DFT results

Formula  System  Theory  Remark  Migration barrier over 10 Å from the lowest-energy site [eV]
ruthenium interstitial in amorphous Y2O3  net charge 0, mean of the cells  r²SCAN  not checked against measurements; a learned potential made the glass; an electronic state is unsure; a lower path may be missing  2.95
single Ir interstitial in amorphous sp² BN  net charge 0, mean of the cells  DD-PBE0 on r2SCAN geometries  not checked against measurements; the glass is a bond-switching model; the guest binds to a flaw of the glass in some cells; the glass settles at the lowest site, which raises the barrier; a lower path may be missing  2.93
extra Ru atom in porous organosilicate glass (SiCOH) with two methyl groups to three Si  net charge +1, mean of the cells  r2SCAN+rVV10 on r2SCAN geometries  not checked against measurements; the glass is a bond-switching model  0.83
single Ga atom inserted into an amorphous SiCN:H network with 21 at.% H  net charge 0, mean of the cells  r2SCAN+rVV10 on r2SCAN geometries  not checked against measurements; the glass is a bond-switching model; the guest binds to a flaw of the glass in some cells; charge or spin leaves the guest in some cells  2.94